DFT results

LDA gives Bi substituting for Mo (site 2 of 2) in TiMo2TaSe8 in Pmm2 (1 in 8) a DOS within ~0.4 eV of EF of 0.555 states/eV per atom.